tetragonal barium dioxide (I4/mmm), Sc on the Ba site, 5% Sc doping | DFT (PBEsol) | net spin moment of the cell: 1 μB | largest spin moment on one atom: 0.584 μB
ScOCl, Te substituting for Cl in a sheet, 1 in 8 | rSCAN | net spin moment of the cell: 1 μB | largest spin moment on one atom: 0.465 μB
Ca₂TeO₅ (C2/c), neutral Te vacancy, 32-atom supercell | DFT (r2SCAN) | net spin moment of the cell: 2 μB | largest spin moment on one atom: 0.543 μB
strontium dioxide (SrO₂) (Cmcm), K on the Sr site, substituted fraction x = 1/12 | DFT (r2SCAN) | net spin moment of the cell: 0.990 μB | largest spin moment on one atom: 0.184 μB
Zr₃S₂Se₄ (P3m1), P on the S site (site 2 of 2), 25% P doping | r2SCAN+D3(BJ) (remark: doubtful) | net spin moment of the cell: 0.102 μB | largest spin moment on one atom: 0.042 μB
CaInVF₆ (P312), neutral Cu interstitial defect, 27-atom supercell | DFT (r2SCAN) | net spin moment of the cell: 7 μB | largest spin moment on one atom: 2.164 μB
InGa6P3As4 (R3m), neutral P-on-Ga antisite (site 4 of 6), 42-atom cell | DFT-LDA | net spin moment of the cell: 0.000 μB | largest spin moment on one atom: 0.000 μB
Sr2CuO2At (R-3m), Cd substituting for Cu, 1 in 4 | DFT (PBEsol) | net spin moment of the cell: 0.924 μB | largest spin moment on one atom: 0.144 μB
In₄Al₃P₇ (R3m), neutral P vacancy (site 5 of 7), 42-atom supercell | SOGGA (remark: doubtful: the moment doesn't fit the electron count, so bands are partly filled on this k-mesh) | net spin moment of the cell: 0.625 μB | largest spin moment on one atom: 0.050 μB
C40 chromium disilicide (P6₂22), Fe on the Si site, substituted fraction x = 1/18 | DFT (PBEsol) | net spin moment of the cell: 3.999 μB | largest spin moment on one atom: 2.219 μB
silver tetrathioarsenate (Ag₃AsS₄) (Pmn2₁), Re on the As site, substituted fraction x = 1/4 | AM05 | net spin moment of the cell: 1.927 μB | largest spin moment on one atom: 1.001 μB
KPbP (P6₃mc), C on the P site, 25% C doping | PBEsol+D3(BJ) (remark: doubtful) | net spin moment of the cell: 0.225 μB | largest spin moment on one atom: 0.175 μB
β′-molybdic anhydride, Ir on the Mo site (site 1 of 2), substituted fraction x = 1/8 | r2SCAN+rVV10 | net spin moment of the cell: 3 μB | largest spin moment on one atom: 1.018 μB
Ca₂NI (P6₃/mmc), La on the Ca site, substituted fraction x = 1/16 | DFT (PBEsol) (remark: doubtful) | net spin moment of the cell: 0.333 μB | largest spin moment on one atom: 0.025 μB
tetragonal LaVO4 (I41/amd), Cu substituting for V, 1 in 6 | mBEEF (remark: doubtful: the moment doesn't fit the electron count, so bands are partly filled on this k-mesh) | net spin moment of the cell: 2.666 μB | largest spin moment on one atom: 0.823 μB
MnHfAs₂O₈ (I4̄m2), neutral O vacancy (2-fold site), 36-atom supercell | DFT (PBEsol) (remark: not the ground state) | net spin moment of the cell: 15 μB | largest spin moment on one atom: 4.310 μB
thortveitite-type scandium pyrosilicate, Zn on the Si site, substituted fraction x = 1/8 | BEEF-vdW | net spin moment of the cell: 2 μB | largest spin moment on one atom: 0.605 μB
In₂AlN₃ (R3), C on the N site (site 2 of 4), substituted fraction x = 1/24 | DFT (PBEsol) | net spin moment of the cell: 1 μB | largest spin moment on one atom: 0.272 μB
Cs₃RbCu₂As₂ (Pm), Ba on the Rb site, substituted fraction x = 1/4 | WC (remark: doubtful) | net spin moment of the cell: 0.003 μB | largest spin moment on one atom: 0.001 μB
magnesium aluminium oxide (MgAl₂O₄) (Cmcm), C on the O site (next to 3 Al), 4.17% C doping | DFT (r2SCAN) | net spin moment of the cell: 2 μB | largest spin moment on one atom: 1.067 μB
Mg₂In₃GaO₈ (R3̄m), neutral Ga vacancy, 56-atom supercell | DSH | net spin moment of the cell: 3 μB | largest spin moment on one atom: 0.403 μB
Cs3KAg2Sb2 (Pm), neutral Sb vacancy (9-fold site), 32-atom cell | DFT (r2SCAN) | net spin moment of the cell: 1 μB | largest spin moment on one atom: 0.059 μB
Sn₃Si₄Ge₇ (R3), neutral Ge vacancy (site 2 of 3), 28-atom supercell | DFT (PBEsol) (remark: doubtful: a label or description may not fit the structure that was computed) | net spin moment of the cell: 0.239 μB | largest spin moment on one atom: 0.034 μB
Fr₂Na₃Br₅ (C2/m), neutral O interstitial defect, 30-atom supercell | DFT (r2SCAN) | net spin moment of the cell: 2 μB | largest spin moment on one atom: 1.482 μB